Formula	Space group	Functional	Average volume per atom [A^3/atom]
Al6Ca2Sr2O13	Fmm2	PBEsol	15